We ran DFT (PBE) on tetragonal AgInV₂O₆ [P4/mmm] and found that its electronic DOS in a window of about ±0.2 eV centered on the Fermi energy is 0.384 states/eV per atom and its spin polarization near the Fermi level is -4.49 %. When cubic ZrSi₂ [Fm-3m] is calculated with DFT (PBEsol), the electronic DOS in a window of about ±0.2 eV centered on the Fermi energy is 0.938 states/eV per atom and the average electron speed at the Fermi level is 4.642 10⁵ m/s. We ran r2SCAN meta-GGA on trigonal NbMoN₂ [P-3m1] (at a pressure of 5 GPa) and found that its electronic DOS in a window of about ±0.2 eV centered on the Fermi energy is 0.386 states/eV per atom and its average electron speed at the Fermi level is 6.219 10⁵ m/s. We ran DFT (PBEsol) on Hf2TiNbN4 [Cmmm] (-0.5% biaxial strain in the (001) plane) and found that its electronic DOS in a window of about ±0.2 eV centered on the Fermi energy is 0.400 states/eV per atom, its E_strained − E_unstrained is 1.118 meV/atom and its average of the two in-plane principal stresses (tension taken as positive) is -2.955 GPa. When hexagonal HfMoTe₄ [P-6m2] (same cell size and shape as TiMoTe₄) is calculated with rev-vdW-DF2, the electronic DOS in a window of about ±0.2 eV centered on the Fermi energy is 0.331 states/eV per atom. When a sheet of Nb2WMoS6Se2 (+1.5% biaxial strain in its plane) is calculated with DFT (PBEsol), the electronic DOS in a window of about ±0.2 eV centered on the Fermi energy is 0.524 states/eV per atom, the E_strained − E_unstrained is 6.100 meV/atom and the average in-plane stress σ_2D (+ tensile, − compressive) is 2.148 N/m. When orthorhombic In₂AlAsSb₂ [F222] is calculated with DFT (PBEsol), the electronic DOS in a window of about ±0.2 eV centered on the Fermi energy is 0.405 states/eV per atom. When monoclinic S [C2/m] is calculated with DFT-LDA, the electronic DOS in a window of about ±0.2 eV centered on the Fermi energy is 0.395 states/eV per atom and the average electron speed at the Fermi level is 4.641 10⁵ m/s. When hexagonal Ni₂Ge [P6₃/mmc] is calculated with PW91, the electronic DOS in a window of about ±0.2 eV centered on the Fermi energy is 0.631 states/eV per atom. When tetragonal VNb₂GeSi₅ [I4mm] (at a pressure of 6 GPa) is calculated with WC, the electronic DOS in a window of about ±0.2 eV centered on the Fermi energy is 0.340 states/eV per atom. We ran r2SCAN meta-GGA on rhombohedral CoPt₂NiSi₂ [R3m] (at a pressure of 5 GPa) and found that its electronic DOS in a window of about ±0.2 eV centered on the Fermi energy is 0.303 states/eV per atom. We ran rev-vdW-DF2 on GeSi7 [R3] (-0.5% biaxial strain in the (0001) plane) (remark: doubtful) and found that its electronic DOS in a window of about ±0.2 eV centered on the Fermi energy is 0.107 states/eV per atom.